Simulation summary

| Formula | Case | Method | Remark | Result |
|---|---|---|---|---|
| acac_ad + H₂O_ad → Hacac_ad + OH_ad on the (111) surface of Mo | Hacac: acetylacetone (enol), acac: acetylacetonate | harmonic transition-state theory on r²SCAN+rVV10//rev-vdW-DF2 | the same calculation in rev-vdW-DF2 missed its lab check on barriers | log10 of the forward rate constant in s⁻¹ at 200 °C, per site at unit coverages 10.7; log10 of the forward rate constant in s⁻¹ at 300 °C, per site at unit coverages 10.9; log10 of the forward rate constant in s⁻¹ at 400 °C, per site at unit coverages 11.1; base-10 logarithm of the per-site reverse rate constant in s⁻¹ at 300 °C and unit coverages 11.7 |
| the reaction CHCC(C)CC* → CCCC* + CHC* on Ru(10-11) | - | harmonic transition-state theory on r²SCAN+rVV10//rev-vdW-DF2 | the same calculation in rev-vdW-DF2 missed its lab check on barriers | log10 k_fwd (s⁻¹) at 200 °C 3.1; log10 k_fwd (s⁻¹) at 300 °C 4.9; log10 k_fwd (s⁻¹) at 400 °C 6.2; base-10 logarithm of the per-site reverse rate constant in s⁻¹ at 300 °C and unit coverages -0.5 |
| the reaction RhCl(PF3)2* + AlH3* → Rh(PF3)2* + AlH3Cl* on Rh(111) | - | harmonic transition-state theory on rev-vdW-DF2 | this method missed its lab check on barriers | log10 of the forward rate constant in s⁻¹ at 200 °C, per site at unit coverages 9.1; log10 of the forward rate constant in s⁻¹ at 300 °C, per site at unit coverages 9.7; log10 of the forward rate constant in s⁻¹ at 400 °C, per site at unit coverages 10.1; base-10 logarithm of the per-site reverse rate constant in s⁻¹ at 300 °C and unit coverages 3.0 |